First-principles data

Sb2AuTe4 in P3m1 by DFT (LDA) (remark: doubtful: it includes the strain energy of another functional's geometry) → ΔH_f 0.11 eV/atom
BaCaAsH in P6_3mc by MACE-MPA-0 (machine-learned potential) → volume 28.6 Å3/atom